{"compound": "TiAuTl", "space_group": "F-43m", "system": "temperature: 600, bands: hse06, carriers: electrons, doping: 19", "method": "AMSET without the carriers' screening of phonons (r2SCAN's bands fitted to HSE06's, with spin-orbit coupling)", "thermoelectric power from AMSET for 10¹⁹ electrons/cm³ at 600 K [μV K⁻¹]": -456, "peak n-type thermoelectric power factor S²σ at 600 K from AMSET [μW/(cm K²)]": 86.3, "peak n-type thermoelectric power factor S²σ at 600 K along the most favorable axis, from AMSET [μW/(cm K²)]": 86.3, "AMSET n-type PF_best/PF_worst at 600 K and the optimal doping for the best axis": 1.0, "maximum n-type thermoelectric figure of merit at 600 K for an assumed κ_L": 2.17}
{"compound": "monoclinic SnGeSe2", "space_group": "P2_1/c, #14", "system": "temperature: 600, bands: hse06, carriers: electrons, doping: 19", "method": "AMSET without the carriers' screening of phonons (r2SCAN's bands fitted to HSE06's, with spin-orbit coupling)", "thermoelectric power from AMSET for 10¹⁹ electrons/cm³ at 600 K [μV K⁻¹]": -388, "peak n-type thermoelectric power factor S²σ at 600 K from AMSET [μW/(cm K²)]": 40.3, "peak n-type thermoelectric power factor S²σ at 600 K along the most favorable axis, from AMSET [μW/(cm K²)]": 81.1, "AMSET n-type PF_best/PF_worst at 600 K and the optimal doping for the best axis": 5.2, "maximum n-type thermoelectric figure of merit at 600 K for an assumed κ_L": 1.22}
{"compound": "monoclinic KTlIn2TeSe3", "space_group": "P2_1, #4", "system": "temperature: 600, bands: hse06, carriers: electrons, doping: 19", "method": "AMSET without the carriers' screening of phonons (r2SCAN's bands fitted to HSE06's, with spin-orbit coupling)", "thermoelectric power from AMSET for 10¹⁹ electrons/cm³ at 600 K [μV K⁻¹]": -430, "peak n-type thermoelectric power factor S²σ at 600 K from AMSET [μW/(cm K²)]": 10.4, "peak n-type thermoelectric power factor S²σ at 600 K along the most favorable axis, from AMSET [μW/(cm K²)]": 16.7, "AMSET n-type PF_best/PF_worst at 600 K and the optimal doping for the best axis": 2.4, "maximum n-type thermoelectric figure of merit at 600 K for an assumed κ_L": 0.47}
{"compound": "orthorhombic Rb2PtSe2", "space_group": "Immm, #71", "system": "temperature: 600, bands: hse06, carriers: electrons, doping: 19", "method": "AMSET without the carriers' screening of phonons (r2SCAN's bands fitted to HSE06's, with spin-orbit coupling)", "thermoelectric power from AMSET for 10¹⁹ electrons/cm³ at 600 K [μV K⁻¹]": -493, "peak n-type thermoelectric power factor S²σ at 600 K from AMSET [μW/(cm K²)]": 12.1, "peak n-type thermoelectric power factor S²σ at 600 K along the most favorable axis, from AMSET [μW/(cm K²)]": 23.5, "AMSET n-type PF_best/PF_worst at 600 K and the optimal doping for the best axis": 327.9, "maximum n-type thermoelectric figure of merit at 600 K for an assumed κ_L": 0.54}
{"compound": "KLaSn3Te5", "space_group": "R3m", "system": "temperature: 600, bands: hse06, carriers: electrons, doping: 19", "method": "AMSET without the carriers' screening of phonons (r2SCAN's bands fitted to HSE06's, with spin-orbit coupling)", "thermoelectric power from AMSET for 10¹⁹ electrons/cm³ at 600 K [μV K⁻¹]": -428, "peak n-type thermoelectric power factor S²σ at 600 K from AMSET [μW/(cm K²)]": 10.5, "peak n-type thermoelectric power factor S²σ at 600 K along the most favorable axis, from AMSET [μW/(cm K²)]": 15.8, "AMSET n-type PF_best/PF_worst at 600 K and the optimal doping for the best axis": 273.6, "maximum n-type thermoelectric figure of merit at 600 K for an assumed κ_L": 0.47}
{"compound": "tetragonal InRhS3", "space_group": "I4_1/amd, #141", "system": "temperature: 600, bands: hse06, carriers: electrons, doping: 19", "method": "AMSET without the carriers' screening of phonons (r2SCAN's bands fitted to HSE06's, with spin-orbit coupling)", "thermoelectric power from AMSET for 10¹⁹ electrons/cm³ at 600 K [μV K⁻¹]": -300, "peak n-type thermoelectric power factor S²σ at 600 K from AMSET [μW/(cm K²)]": 7.2, "peak n-type thermoelectric power factor S²σ at 600 K along the most favorable axis, from AMSET [μW/(cm K²)]": 8.3, "AMSET n-type PF_best/PF_worst at 600 K and the optimal doping for the best axis": 1.7, "maximum n-type thermoelectric figure of merit at 600 K for an assumed κ_L": 0.35}
{"compound": "monoclinic PbSnS2", "space_group": "P2_1/m, #11", "system": "temperature: 600, bands: hse06, carriers: electrons, doping: 19", "method": "AMSET without the carriers' screening of phonons (r2SCAN's bands fitted to HSE06's, with spin-orbit coupling)", "thermoelectric power from AMSET for 10¹⁹ electrons/cm³ at 600 K [μV K⁻¹]": -306, "peak n-type thermoelectric power factor S²σ at 600 K from AMSET [μW/(cm K²)]": 20.0, "peak n-type thermoelectric power factor S²σ at 600 K along the most favorable axis, from AMSET [μW/(cm K²)]": 37.7, "AMSET n-type PF_best/PF_worst at 600 K and the optimal doping for the best axis": 3.8, "maximum n-type thermoelectric figure of merit at 600 K for an assumed κ_L": 0.58}
{"compound": "CuMgInTe3", "space_group": "Cm", "method": "AMSET without the carriers' screening of phonons (r2SCAN's bands fitted to HSE06's, with spin-orbit coupling)", "thermoelectric power from AMSET for 10¹⁹ electrons/cm³ at 600 K [μV K⁻¹]": -212, "polar optical phonon scattering rate of electrons in the pure crystal at 600 K [per ps]": 45.2, "Fröhlich scattering fraction for electrons in the impurity-free crystal at 600 K [%]": 91}